At the SG4 level, Cu4Zr6ScY (Amm2) (remark: doubtful: it includes the strain energy of another functional's geometry) shows a relative energy E_rel (reference: I4mm ordering) of -0.120 meV per atom. At the HSE06 level, Cu4W3NbTi4 (Amm2) (remark: doubtful: it includes the strain energy of another functional's geometry) shows a relative energy E_rel (reference: I4mm ordering) of 2.430 meV per atom. According to SOGGA, Rb2I3BrF2 (Pmm2) (remark: doubtful: it includes the strain energy of another functional's geometry) has a relative energy E_rel (reference: I4mm ordering) of -6.925 meV per atom. According to r2SCAN, Ru3AgNi2Pt2 (Amm2) has a relative energy E_rel (reference: I4mm ordering) of -65.98 meV per atom.